Relaxed structures from a DFT study of these cases:
- a layer of atomic O on the stepped Ru(10-15) surface; 14.8 O atoms/nm²
- subsurface interstitial O under the stepped Ru(10-15) surface
- inward diffusion of O at the stepped Ru(10-15) surface
- outward diffusion of O at the stepped Ru(10-15) surface
- the transition state for diffusion of O into the stepped Ru(10-15) surface

They can include metastable forms, forms that only their symmetry keeps from distorting, and reference structures, such as a clean host or a free molecule. Many lattices were held, and may come from another functional. Learned potentials proposed many of the starting structures, and made any amorphous part.

A slab (15 O and 78 Ru atoms), relaxed in rev-vdW-DF2 with the first 21 atoms held:
93
Lattice="12.5576 0 0 -0.8766 8.0795 0 0 0 23.3" pbc="T T F"
Ru 1.042 0.113 5.5
Ru 0.75 2.806 5.5
Ru 0.458 5.499 5.5
Ru 6.737 2.093 5.634
Ru 6.444 4.787 5.634
Ru 6.152 7.48 5.634
Ru 11.262 1.222 6.303
Ru 10.97 3.915 6.303
Ru 10.678 6.608 6.303
Ru 4.691 0.509 6.437
Ru 4.399 3.202 6.437
Ru 4.107 5.895 6.437
Ru 8.925 2.331 7.106
Ru 8.632 5.024 7.106
Ru 8.34 7.717 7.106
Ru 2.354 1.618 7.24
Ru 2.061 4.311 7.24
Ru 1.769 7.004 7.24
Ru 6.879 0.746 7.909
Ru 6.587 3.439 7.909
Ru 6.295 6.133 7.909
Ru 0.287 0.03 7.943
Ru -0.008 2.728 7.942
Ru -0.299 5.412 7.943
Ru 4.534 1.854 8.67
Ru 4.244 4.547 8.671
Ru 3.951 7.239 8.67
Ru 10.517 1.142 8.791
Ru 10.229 3.836 8.778
Ru 9.931 6.53 8.79
Ru 2.481 0.269 9.457
Ru 2.188 2.964 9.471
Ru 1.897 5.653 9.47
Ru 8.185 2.25 9.615
Ru 7.891 4.945 9.616
Ru 7.601 7.637 9.616
Ru 0.144 1.379 10.218
Ru -0.148 4.071 10.244
Ru -0.441 6.762 10.217
Ru 6.12 0.663 10.43
Ru 5.829 3.356 10.425
Ru 5.538 6.05 10.428
Ru 10.355 2.486 11.078
Ru 10.062 5.182 11.077
Ru 9.782 7.876 11.101
Ru 3.788 1.774 11.218
Ru 3.5 4.466 11.216
Ru 3.203 7.158 11.217
Ru 8.333 0.905 11.892
Ru 8.029 3.596 11.888
Ru 7.747 6.29 11.894
Ru 1.731 0.188 11.971
Ru 1.456 2.895 12.014
Ru 1.166 5.563 12.013
Ru 5.98 2.02 12.733
Ru 5.692 4.7 12.736
Ru 5.39 7.391 12.733
Ru 11.983 1.315 12.776
Ru 11.679 3.994 12.754
Ru 11.4 6.675 12.775
Ru 3.685 3.126 13.539
Ru 3.391 5.814 13.537
Ru 3.986 0.431 13.552
Ru 9.737 2.417 13.674
Ru 9.444 5.114 13.674
Ru 9.136 7.803 13.676
Ru 1.548 1.482 14.234
Ru 0.953 6.964 14.233
Ru 1.198 4.219 14.349
Ru 7.604 0.826 14.476
Ru 7.343 3.521 14.49
Ru 7.023 6.211 14.479
O 9.495 1.03 15.085
Ru 11.925 2.543 15.096
O 2.519 2.959 15.149
O 9.273 3.731 15.097
Ru 11.607 5.466 15.098
O 2.218 5.731 15.148
O 8.914 6.416 15.086
O 2.811 0.304 15.196
Ru 11.336 8.046 15.18
Ru 5.264 1.935 15.388
Ru 4.973 4.625 15.387
Ru 4.669 7.315 15.391
O 7.136 2.137 15.896
O 6.845 4.83 15.898
O 6.54 7.523 15.893
O 0.145 4.107 16.091
O 12.013 1.353 16.547
O 11.44 6.651 16.547
O 4.904 0.534 16.631
O 4.606 3.224 16.626
O 4.303 5.912 16.624

A slab (15 O and 78 Ru atoms), relaxed in rev-vdW-DF2 with the first 21 atoms held:
93
Lattice="12.5576 0 0 -0.8766 8.0795 0 0 0 23.3" pbc="T T F"
Ru 1.042 0.113 5.5
Ru 0.75 2.806 5.5
Ru 0.458 5.499 5.5
Ru 6.737 2.093 5.634
Ru 6.444 4.787 5.634
Ru 6.152 7.48 5.634
Ru 11.262 1.222 6.303
Ru 10.97 3.915 6.303
Ru 10.678 6.608 6.303
Ru 4.691 0.509 6.437
Ru 4.399 3.202 6.437
Ru 4.107 5.895 6.437
Ru 8.925 2.331 7.106
Ru 8.632 5.024 7.106
Ru 8.34 7.717 7.106
Ru 2.354 1.618 7.24
Ru 2.061 4.311 7.24
Ru 1.769 7.004 7.24
Ru 6.879 0.746 7.909
Ru 6.587 3.439 7.909
Ru 6.295 6.133 7.909
Ru 0.286 0.024 7.948
Ru -0.009 2.73 7.944
Ru -0.302 5.419 7.946
Ru 4.528 1.852 8.664
Ru 4.236 4.546 8.664
Ru 3.95 7.24 8.678
Ru 10.517 1.142 8.794
Ru 10.234 3.839 8.789
Ru 9.939 6.531 8.792
Ru 2.479 0.266 9.463
Ru 2.19 2.961 9.47
Ru 1.892 5.654 9.466
Ru 8.186 2.249 9.609
Ru 7.883 4.94 9.612
Ru 7.599 7.638 9.617
Ru 0.141 1.375 10.209
Ru -0.148 4.067 10.256
Ru -0.451 6.765 10.268
Ru 6.116 0.665 10.413
Ru 5.825 3.354 10.411
Ru 5.528 6.046 10.411
Ru 10.369 2.491 11.091
Ru 10.046 5.187 11.067
Ru 9.776 7.871 11.105
Ru 3.798 1.767 11.225
Ru 3.503 4.47 11.226
Ru 3.207 7.158 11.205
Ru 8.34 0.898 11.874
Ru 8.032 3.581 11.89
Ru 7.729 6.303 11.878
Ru 1.729 0.176 11.989
Ru 1.455 2.879 12.002
Ru 1.173 5.572 12.027
Ru 5.965 2.018 12.718
Ru 5.696 4.696 12.729
Ru 5.405 7.392 12.739
Ru 12.002 1.301 12.8
Ru 11.73 3.976 12.777
Ru 11.424 6.742 12.84
Ru 3.712 3.117 13.529
Ru 3.429 5.808 13.523
Ru 3.983 0.43 13.551
Ru 9.709 2.382 13.684
Ru 9.274 5.094 13.656
Ru 9.111 7.801 13.701
O 11.161 5.296 14.23
Ru 1.579 1.469 14.255
Ru 1.31 4.207 14.301
Ru 0.998 6.93 14.323
Ru 7.549 0.792 14.427
Ru 7.338 3.497 14.497
Ru 6.991 6.266 14.45
Ru 11.939 2.594 15.017
O 9.388 0.986 15.101
O 9.254 3.706 15.085
O 8.883 6.429 15.112
O 2.852 0.316 15.23
O 2.57 2.927 15.157
O 2.313 5.686 15.161
Ru 12.205 0.129 15.272
Ru 4.753 7.331 15.293
Ru 5.284 1.923 15.369
Ru 5.013 4.635 15.368
O 7.15 2.073 15.903
O 6.869 4.895 15.884
Ru 11.935 5.702 15.992
O 0.288 4.051 16.069
O 11.601 1.507 16.499
O 5.113 0.485 16.639
O 4.664 3.235 16.61
O 4.512 6.001 16.625
O 11.592 7.171 16.922

A slab (15 O and 78 Ru atoms), relaxed in rev-vdW-DF2 with the first 21 atoms held:
93
Lattice="12.5576 0 0 -0.8766 8.0795 0 0 0 23.3" pbc="T T F"
Ru 1.042 0.113 5.5
Ru 0.75 2.806 5.5
Ru 0.458 5.499 5.5
Ru 6.737 2.093 5.634
Ru 6.444 4.787 5.634
Ru 6.152 7.48 5.634
Ru 11.262 1.222 6.303
Ru 10.97 3.915 6.303
Ru 10.678 6.608 6.303
Ru 4.691 0.509 6.437
Ru 4.399 3.202 6.437
Ru 4.107 5.895 6.437
Ru 8.925 2.331 7.106
Ru 8.632 5.024 7.106
Ru 8.34 7.717 7.106
Ru 2.354 1.618 7.24
Ru 2.061 4.311 7.24
Ru 1.769 7.004 7.24
Ru 6.879 0.746 7.909
Ru 6.587 3.439 7.909
Ru 6.295 6.133 7.909
Ru 0.285 0.029 7.945
Ru -0.007 2.726 7.945
Ru -0.301 5.411 7.944
Ru 4.53 1.857 8.665
Ru 4.237 4.548 8.667
Ru 3.95 7.238 8.677
Ru 10.519 1.141 8.795
Ru 10.231 3.834 8.784
Ru 9.934 6.529 8.791
Ru 2.477 0.265 9.459
Ru 2.187 2.965 9.474
Ru 1.89 5.652 9.471
Ru 8.186 2.254 9.615
Ru 7.896 4.945 9.613
Ru 7.6 7.638 9.626
Ru 0.148 1.382 10.234
Ru -0.446 6.764 10.227
Ru -0.153 4.074 10.251
Ru 6.11 0.667 10.414
Ru 5.825 3.364 10.413
Ru 5.533 6.046 10.412
Ru 10.361 2.483 11.093
Ru 10.061 5.183 11.077
Ru 9.781 7.87 11.097
Ru 3.795 1.77 11.221
Ru 3.504 4.475 11.228
Ru 3.205 7.154 11.207
Ru 8.325 0.912 11.876
Ru 8.035 3.605 11.896
Ru 7.741 6.294 11.88
Ru 1.746 0.18 11.992
Ru 1.442 2.902 12.008
Ru 1.157 5.576 12.023
Ru 5.975 2.04 12.715
Ru 5.683 4.705 12.733
Ru 5.407 7.387 12.739
Ru 12.014 1.304 12.805
Ru 11.69 3.992 12.786
Ru 11.393 6.659 12.774
Ru 4.007 0.436 13.506
Ru 3.694 3.129 13.529
Ru 3.383 5.806 13.553
Ru 9.698 2.456 13.679
Ru 9.44 5.159 13.689
Ru 9.044 7.821 13.68
Ru 1.613 1.503 14.246
Ru 1.249 4.205 14.336
Ru 0.956 6.98 14.286
Ru 7.492 0.825 14.437
Ru 7.014 6.265 14.436
Ru 7.339 3.542 14.506
O 11.573 0.505 14.633
O 9.32 1.043 15.065
O 9.256 3.772 15.108
Ru 11.628 5.386 15.097
O 8.897 6.469 15.12
O 2.888 0.322 15.16
Ru 11.934 2.462 15.157
O 2.568 2.985 15.171
O 2.222 5.71 15.183
Ru 4.748 7.327 15.285
Ru 5.272 1.947 15.361
Ru 5.004 4.649 15.36
O 7.136 2.112 15.914
O 6.86 4.93 15.889
O 0.162 4.004 16.016
Ru -0.789 7.901 16.094
O 5.086 0.496 16.611
O 4.656 3.252 16.609
O 4.493 6.01 16.623
O 12.131 1.46 16.819
O 11.688 6.277 16.837

A slab (15 O and 78 Ru atoms), relaxed in rev-vdW-DF2 with the first 21 atoms held:
93
Lattice="12.5576 0 0 -0.8766 8.0795 0 0 0 23.3" pbc="T T F"
Ru 1.042 0.113 5.5
Ru 0.75 2.806 5.5
Ru 0.458 5.499 5.5
Ru 6.737 2.093 5.634
Ru 6.444 4.787 5.634
Ru 6.152 7.48 5.634
Ru 11.262 1.222 6.303
Ru 10.97 3.915 6.303
Ru 10.678 6.608 6.303
Ru 4.691 0.509 6.437
Ru 4.399 3.202 6.437
Ru 4.107 5.895 6.437
Ru 8.925 2.331 7.106
Ru 8.632 5.024 7.106
Ru 8.34 7.717 7.106
Ru 2.354 1.618 7.24
Ru 2.061 4.311 7.24
Ru 1.769 7.004 7.24
Ru 6.879 0.746 7.909
Ru 6.587 3.439 7.909
Ru 6.295 6.133 7.909
Ru 0.283 0.033 7.947
Ru -0.3 5.414 7.943
Ru -0.007 2.722 7.95
Ru 4.532 1.853 8.659
Ru 4.24 4.546 8.666
Ru 3.952 7.241 8.678
Ru 10.521 1.141 8.792
Ru 10.226 3.837 8.79
Ru 9.932 6.529 8.791
Ru 2.482 0.271 9.457
Ru 2.191 2.963 9.477
Ru 1.9 5.652 9.46
Ru 8.181 2.251 9.614
Ru 7.897 4.945 9.613
Ru 7.607 7.635 9.627
Ru 0.141 1.369 10.24
Ru -0.154 4.077 10.237
Ru -0.433 6.766 10.238
Ru 6.113 0.665 10.416
Ru 5.829 3.354 10.419
Ru 5.535 6.047 10.417
Ru 10.361 2.485 11.066
Ru 10.08 5.185 11.108
Ru 9.787 7.874 11.116
Ru 3.8 1.77 11.227
Ru 3.507 4.471 11.232
Ru 3.202 7.159 11.209
Ru 8.319 0.875 11.879
Ru 8.032 3.617 11.901
Ru 7.747 6.287 11.878
Ru 1.747 0.193 11.986
Ru 1.456 2.881 12.016
Ru 1.157 5.57 11.983
Ru 5.98 2.018 12.73
Ru 5.69 4.693 12.726
Ru 5.403 7.396 12.744
Ru 11.963 1.31 12.798
Ru 11.674 3.985 12.786
Ru 11.415 6.688 12.8
Ru 3.988 0.457 13.545
Ru 9.648 2.386 13.549
Ru 3.691 3.127 13.538
Ru 3.399 5.801 13.553
Ru 9.436 5.117 13.692
Ru 9.126 7.791 13.697
Ru 1 6.937 14.245
Ru 1.525 1.438 14.266
Ru 1.214 4.326 14.261
Ru 7.569 0.773 14.449
Ru 6.99 6.237 14.445
O -0.066 2.721 14.472
Ru 7.321 3.51 14.49
O 9.464 1.043 15.137
O 2.439 2.998 15.129
O 9.262 3.648 15.081
Ru 11.642 5.484 15.147
O 8.858 6.425 15.114
O 2.833 0.316 15.2
O 2.246 5.704 15.205
Ru 11.354 7.99 15.218
Ru 4.747 7.317 15.283
Ru 5.268 1.928 15.363
Ru 4.996 4.633 15.353
O 7.142 2.067 15.889
O 6.861 4.882 15.894
Ru 10.869 2.409 15.968
O 11.428 4.036 16.47
O 5.081 0.482 16.613
O 4.606 3.226 16.583
O 4.493 5.997 16.618
O 11.583 6.672 16.603
O 11.696 1.01 16.734

A slab (15 O and 78 Ru atoms), relaxed in rev-vdW-DF2 with the first 21 atoms held:
93
Lattice="12.5576 0 0 -0.8766 8.0795 0 0 0 23.3" pbc="T T F"
Ru 1.042 0.113 5.5
Ru 0.75 2.806 5.5
Ru 0.458 5.499 5.5
Ru 6.737 2.093 5.634
Ru 6.444 4.787 5.634
Ru 6.152 7.48 5.634
Ru 11.262 1.222 6.303
Ru 10.97 3.915 6.303
Ru 10.678 6.608 6.303
Ru 4.691 0.509 6.437
Ru 4.399 3.202 6.437
Ru 4.107 5.895 6.437
Ru 8.925 2.331 7.106
Ru 8.632 5.024 7.106
Ru 8.34 7.717 7.106
Ru 2.354 1.618 7.24
Ru 2.061 4.311 7.24
Ru 1.769 7.004 7.24
Ru 6.879 0.746 7.909
Ru 6.587 3.439 7.909
Ru 6.295 6.133 7.909
Ru 0.285 0.031 7.941
Ru -0.008 2.728 7.942
Ru -0.301 5.413 7.943
Ru 4.531 1.859 8.66
Ru 4.245 4.55 8.674
Ru 3.95 7.239 8.674
Ru 10.516 1.143 8.792
Ru 10.229 3.836 8.782
Ru 9.933 6.529 8.792
Ru 2.48 0.267 9.459
Ru 2.185 2.967 9.469
Ru 1.893 5.654 9.463
Ru 8.188 2.251 9.62
Ru 7.896 4.941 9.617
Ru 7.603 7.636 9.625
Ru 0.144 1.381 10.218
Ru -0.153 4.073 10.245
Ru -0.443 6.765 10.22
Ru 6.12 0.665 10.419
Ru 5.84 3.357 10.433
Ru 5.537 6.056 10.425
Ru 10.356 2.486 11.087
Ru 10.07 5.185 11.082
Ru 9.781 7.872 11.107
Ru 3.788 1.775 11.209
Ru 3.503 4.47 11.227
Ru 3.209 7.152 11.207
Ru 8.347 0.899 11.896
Ru 8.034 3.593 11.904
Ru 7.752 6.297 11.888
Ru 1.722 0.186 11.975
Ru 1.447 2.893 12.009
Ru 1.16 5.566 12.023
Ru 5.97 2.054 12.683
Ru 5.687 4.691 12.747
Ru 11.991 1.314 12.785
Ru 11.684 3.995 12.765
Ru 11.408 6.679 12.788
Ru 5.426 7.368 12.752
Ru 3.962 0.434 13.477
Ru 3.684 3.159 13.47
Ru 3.387 5.788 13.514
Ru 9.73 2.403 13.678
Ru 9.435 5.112 13.688
Ru 9.106 7.782 13.677
Ru 1.573 1.493 14.248
Ru 1.215 4.218 14.348
Ru 0.974 6.977 14.254
Ru 7.532 0.844 14.5
Ru 7.346 3.548 14.538
Ru 6.98 6.222 14.461
O 5.452 1.17 14.683
O 9.377 0.976 15.06
Ru 11.932 2.543 15.093
O 2.595 2.974 15.123
O 9.291 3.717 15.103
Ru 11.618 5.468 15.099
O 2.247 5.72 15.149
O 8.834 6.426 15.101
O 2.872 0.327 15.192
Ru 11.33 8.05 15.175
Ru 5 4.598 15.359
Ru 4.745 7.325 15.358
O 6.861 4.9 15.938
O 7.244 2.169 16.041
O 0.154 4.105 16.089
O 11.918 1.346 16.539
Ru 5.363 2.106 16.473
O 11.373 6.645 16.54
O 4.545 5.994 16.585
O 5.321 0.365 17.001
O 4.438 3.504 16.968

A slab (15 O and 78 Ru atoms), relaxed in rev-vdW-DF2 with the first 21 atoms held:
93
Lattice="12.5576 0 0 -0.8766 8.0795 0 0 0 23.3" pbc="T T F"
Ru 1.042 0.113 5.5
Ru 0.75 2.806 5.5
Ru 0.458 5.499 5.5
Ru 6.737 2.093 5.634
Ru 6.444 4.787 5.634
Ru 6.152 7.48 5.634
Ru 11.262 1.222 6.303
Ru 10.97 3.915 6.303
Ru 10.678 6.608 6.303
Ru 4.691 0.509 6.437
Ru 4.399 3.202 6.437
Ru 4.107 5.895 6.437
Ru 8.925 2.331 7.106
Ru 8.632 5.024 7.106
Ru 8.34 7.717 7.106
Ru 2.354 1.618 7.24
Ru 2.061 4.311 7.24
Ru 1.769 7.004 7.24
Ru 6.879 0.746 7.909
Ru 6.587 3.439 7.909
Ru 6.295 6.133 7.909
Ru 0.291 0.031 7.956
Ru 0.002 2.729 7.955
Ru -0.295 5.41 7.955
Ru 3.857 7.231 8.434
Ru 4.536 1.863 8.679
Ru 4.245 4.54 8.679
Ru 10.519 1.145 8.806
Ru 10.249 3.837 8.79
Ru 9.937 6.528 8.806
Ru 2.48 0.265 9.477
Ru 2.201 2.965 9.496
Ru 1.895 5.659 9.488
Ru 8.212 2.253 9.628
Ru 7.922 4.947 9.629
Ru 7.62 7.637 9.655
Ru 0.15 1.38 10.246
Ru -0.429 6.763 10.236
O 4.444 7.296 10.226
Ru -0.135 4.071 10.281
Ru 5.82 3.357 10.454
Ru 6.258 0.842 10.57
Ru 5.711 5.909 10.566
Ru 10.375 2.488 11.102
Ru 10.082 5.182 11.107
Ru 9.796 7.878 11.14
Ru 3.803 1.775 11.294
Ru 3.514 4.468 11.296
Ru 3.058 7.138 11.52
Ru 8.39 0.91 11.95
Ru 7.805 6.292 11.949
Ru 1.716 0.201 12.017
Ru 8.061 3.599 11.958
Ru 1.462 2.891 12.06
Ru 1.157 5.544 12.06
Ru 11.98 1.321 12.826
Ru 5.986 2.055 12.828
Ru 11.675 3.984 12.806
Ru 5.706 4.667 12.83
Ru 11.408 6.676 12.825
Ru 5.413 7.393 12.846
Ru 3.712 3.125 13.623
Ru 3.994 0.459 13.687
Ru 9.747 2.411 13.731
Ru 9.455 5.12 13.731
Ru 3.401 5.782 13.674
Ru 9.14 7.799 13.741
Ru 1.549 1.48 14.297
Ru 0.966 6.958 14.313
Ru 1.198 4.217 14.411
Ru 7.589 0.793 14.496
Ru 7.001 6.238 14.506
Ru 7.378 3.525 14.57
O 9.446 1.003 15.147
Ru 11.608 5.466 15.149
Ru 11.925 2.529 15.153
O 2.525 2.958 15.211
O 9.302 3.732 15.157
O 8.861 6.429 15.153
Ru 11.334 8.038 15.229
O 2.794 0.317 15.303
O 2.209 5.704 15.262
Ru 4.771 7.324 15.385
Ru 5.312 1.947 15.464
Ru 5.025 4.624 15.462
O 7.193 2.079 15.964
O 6.891 4.896 15.97
O 0.132 4.098 16.144
O 11.955 1.333 16.598
O 11.386 6.639 16.596
O 5.125 0.49 16.712
O 4.664 3.23 16.707
O 4.509 5.999 16.71

A slab (15 O and 78 Ru atoms), relaxed in rev-vdW-DF2 with the first 21 atoms held:
93
Lattice="12.5576 0 0 -0.8766 8.0795 0 0 0 23.3" pbc="T T F"
Ru 1.042 0.113 5.5
Ru 0.75 2.806 5.5
Ru 0.458 5.499 5.5
Ru 6.737 2.093 5.634
Ru 6.444 4.787 5.634
Ru 6.152 7.48 5.634
Ru 11.262 1.222 6.303
Ru 10.97 3.915 6.303
Ru 10.678 6.608 6.303
Ru 4.691 0.509 6.437
Ru 4.399 3.202 6.437
Ru 4.107 5.895 6.437
Ru 8.925 2.331 7.106
Ru 8.632 5.024 7.106
Ru 8.34 7.717 7.106
Ru 2.354 1.618 7.24
Ru 2.061 4.311 7.24
Ru 1.769 7.004 7.24
Ru 6.879 0.746 7.909
Ru 6.587 3.439 7.909
Ru 6.295 6.133 7.909
Ru 0.286 0.031 7.951
Ru -0.008 2.729 7.952
Ru -0.3 5.411 7.951
Ru 4.48 1.893 8.638
Ru 3.905 7.19 8.641
Ru 4.246 4.546 8.679
Ru 10.519 1.144 8.805
Ru 10.233 3.835 8.796
Ru 9.937 6.532 8.807
Ru 2.482 0.271 9.473
Ru 2.189 2.966 9.488
Ru 1.897 5.651 9.483
Ru 8.193 2.256 9.624
Ru 7.891 4.943 9.637
Ru 7.611 7.633 9.632
Ru 5.994 0.653 10.17
Ru 0.154 1.381 10.236
Ru -0.426 6.758 10.23
Ru -0.145 4.081 10.267
Ru 5.82 3.358 10.441
Ru 5.525 6.042 10.431
Ru 10.379 2.506 11.107
Ru 10.066 5.188 11.103
Ru 9.806 7.86 11.13
Ru 3.201 7.156 11.237
Ru 3.789 1.774 11.258
Ru 3.512 4.474 11.261
O 6.66 0.753 11.926
Ru 8.029 3.604 11.942
Ru 7.743 6.291 11.93
Ru 1.735 0.189 12.003
Ru 8.577 0.935 11.966
Ru 1.456 2.902 12.045
Ru 1.169 5.565 12.044
Ru 11.999 1.315 12.82
Ru 11.696 4.006 12.79
Ru 5.715 4.711 12.773
Ru 11.417 6.672 12.813
Ru 5.37 7.248 12.928
Ru 5.916 2.199 12.96
Ru 3.992 0.443 13.625
Ru 3.667 3.141 13.603
Ru 3.374 5.8 13.605
Ru 9.453 5.123 13.744
Ru 9.753 2.434 13.751
Ru 9.141 7.785 13.757
Ru 1.556 1.488 14.276
Ru 0.965 6.966 14.286
Ru 1.177 4.224 14.405
Ru 7.581 0.784 14.537
Ru 7.384 3.545 14.621
Ru 6.998 6.223 14.56
Ru 11.929 2.536 15.141
Ru 11.605 5.48 15.145
O 9.449 1.005 15.156
O 2.508 2.969 15.205
O 9.31 3.744 15.182
O 2.213 5.717 15.217
O 8.864 6.426 15.176
Ru 11.345 8.051 15.224
O 2.813 0.32 15.26
Ru 5.006 4.634 15.438
Ru 4.742 7.302 15.406
Ru 5.271 1.936 15.496
O 7.154 2.072 15.985
O 6.868 4.884 16.02
O 0.128 4.111 16.143
O 11.97 1.35 16.591
O 11.414 6.655 16.594
O 5.076 0.48 16.726
O 4.636 3.244 16.704
O 4.469 5.971 16.715

A slab (15 O and 78 Ru atoms), relaxed in rev-vdW-DF2 with the first 21 atoms held:
93
Lattice="12.5576 0 0 -0.8766 8.0795 0 0 0 23.3" pbc="T T F"
Ru 1.042 0.113 5.5
Ru 0.75 2.806 5.5
Ru 0.458 5.499 5.5
Ru 6.737 2.093 5.634
Ru 6.444 4.787 5.634
Ru 6.152 7.48 5.634
Ru 11.262 1.222 6.303
Ru 10.97 3.915 6.303
Ru 10.678 6.608 6.303
Ru 4.691 0.509 6.437
Ru 4.399 3.202 6.437
Ru 4.107 5.895 6.437
Ru 8.925 2.331 7.106
Ru 8.632 5.024 7.106
Ru 8.34 7.717 7.106
Ru 2.354 1.618 7.24
Ru 2.061 4.311 7.24
Ru 1.769 7.004 7.24
Ru 6.879 0.746 7.909
Ru 6.587 3.439 7.909
Ru 6.295 6.133 7.909
Ru -0.011 2.724 7.946
Ru -0.299 5.41 7.948
Ru 0.283 0.03 7.96
Ru 4.529 1.861 8.659
Ru 4.234 4.545 8.669
Ru 3.947 7.234 8.663
Ru 10.523 1.142 8.797
Ru 10.234 3.837 8.78
Ru 9.937 6.528 8.794
Ru 2.465 0.269 9.465
Ru 2.176 2.969 9.481
Ru 1.888 5.644 9.482
Ru 8.188 2.25 9.617
Ru 7.901 4.944 9.618
Ru 7.61 7.636 9.628
Ru 0.144 1.378 10.243
Ru -0.443 6.764 10.24
Ru -0.151 4.068 10.259
Ru 6.153 0.672 10.356
Ru 5.827 3.37 10.404
Ru 5.535 6.04 10.398
Ru 10.346 2.49 11.093
Ru 10.077 5.186 11.083
Ru 9.783 7.867 11.122
Ru 3.762 1.804 11.169
Ru 3.176 7.114 11.16
Ru 3.49 4.464 11.263
Ru 8.352 0.903 11.887
Ru 8.021 3.587 11.899
Ru 7.735 6.29 11.888
Ru 1.724 0.186 12.044
Ru 1.437 2.887 12.029
Ru 1.146 5.565 12.025
O 4.892 0.549 12.446
Ru 11.966 1.317 12.808
Ru 6.055 2.161 12.772
Ru 11.665 3.992 12.776
Ru 5.677 4.696 12.758
Ru 11.389 6.662 12.812
Ru 5.491 7.274 12.751
Ru 3.672 3.124 13.588
Ru 3.372 5.808 13.583
Ru 9.707 2.404 13.704
Ru 9.423 5.118 13.687
Ru 9.085 7.797 13.701
Ru 3.764 0.42 14.002
Ru 1.478 1.451 14.329
Ru 0.885 6.98 14.333
Ru 1.161 4.217 14.371
Ru 7.564 0.775 14.467
Ru 6.974 6.227 14.495
Ru 7.344 3.539 14.554
O 9.417 0.994 15.121
Ru 11.864 2.549 15.139
O 9.26 3.737 15.116
Ru 11.549 5.444 15.142
O 8.83 6.427 15.12
O 2.474 2.962 15.172
O 2.185 5.711 15.178
Ru 11.242 8.035 15.204
Ru 5.277 1.948 15.444
Ru 4.981 4.635 15.393
Ru 4.753 7.33 15.367
O 2.507 0.275 15.581
O 7.17 2.068 15.922
O 6.841 4.886 15.967
O 0.106 4.101 16.124
O 11.9 1.343 16.574
O 11.327 6.632 16.575
O 5.134 0.498 16.707
O 4.625 3.249 16.659
O 4.469 5.986 16.664

A slab (15 O and 78 Ru atoms), relaxed in rev-vdW-DF2 with the first 21 atoms held:
93
Lattice="12.5576 0 0 -0.8766 8.0795 0 0 0 23.3" pbc="T T F"
Ru 1.042 0.113 5.5
Ru 0.75 2.806 5.5
Ru 0.458 5.499 5.5
Ru 6.737 2.093 5.634
Ru 6.444 4.787 5.634
Ru 6.152 7.48 5.634
Ru 11.262 1.222 6.303
Ru 10.97 3.915 6.303
Ru 10.678 6.608 6.303
Ru 4.691 0.509 6.437
Ru 4.399 3.202 6.437
Ru 4.107 5.895 6.437
Ru 8.925 2.331 7.106
Ru 8.632 5.024 7.106
Ru 8.34 7.717 7.106
Ru 2.354 1.618 7.24
Ru 2.061 4.311 7.24
Ru 1.769 7.004 7.24
Ru 6.879 0.746 7.909
Ru 6.587 3.439 7.909
Ru 6.295 6.133 7.909
Ru 0.284 0.038 7.948
Ru -0.007 2.72 7.945
Ru -0.299 5.409 7.945
Ru 4.529 1.854 8.662
Ru 4.237 4.546 8.666
Ru 3.948 7.241 8.676
Ru 10.524 1.141 8.794
Ru 10.236 3.833 8.789
Ru 9.933 6.529 8.793
Ru 2.476 0.273 9.464
Ru 2.189 2.959 9.473
Ru 1.895 5.654 9.465
Ru 8.177 2.251 9.61
Ru 7.892 4.946 9.611
Ru 7.601 7.635 9.615
Ru -0.446 6.764 10.208
Ru 0.138 1.371 10.27
Ru -0.149 4.074 10.255
Ru 6.112 0.666 10.411
Ru 5.826 3.356 10.41
Ru 5.532 6.049 10.411
Ru 10.34 2.477 11.069
Ru 10.078 5.18 11.089
Ru 9.778 7.872 11.105
Ru 3.801 1.763 11.227
Ru 3.497 4.472 11.224
Ru 3.21 7.159 11.204
Ru 8.321 0.887 11.875
Ru 8.028 3.606 11.891
Ru 7.75 6.299 11.875
Ru 1.73 0.194 11.992
Ru 1.465 2.885 12.03
Ru 1.161 5.577 12
Ru 5.989 2.019 12.727
Ru 5.684 4.694 12.716
Ru 5.393 7.402 12.742
Ru 12.019 1.247 12.837
Ru 11.727 4.017 12.775
Ru 11.422 6.688 12.806
Ru 3.732 3.126 13.519
Ru 3.406 5.812 13.526
Ru 3.983 0.45 13.559
Ru 9.566 2.395 13.657
Ru 9.41 5.137 13.682
Ru 9.114 7.798 13.701
O 11.453 2.603 14.227
Ru 1.575 1.518 14.316
Ru 1.306 4.252 14.302
Ru 0.99 6.976 14.267
Ru 7.591 0.759 14.443
Ru 6.957 6.229 14.431
Ru 7.335 3.545 14.5
Ru 11.635 5.404 15.019
O 9.471 1.007 15.113
O 2.6 3.003 15.145
O 9.254 3.749 15.085
O 8.798 6.433 15.097
O 2.847 0.319 15.236
O 2.268 5.756 15.173
Ru 4.746 7.328 15.292
Ru 11.364 7.868 15.275
Ru 5.312 1.931 15.368
Ru 5 4.639 15.365
O 7.181 2.07 15.88
O 6.853 4.895 15.91
Ru 12.29 2.371 15.99
O 0.278 4.176 16.071
O 11.072 6.396 16.501
O 5.118 0.497 16.632
O 4.677 3.229 16.61
O 4.505 6.005 16.629
O 12.267 0.865 16.922
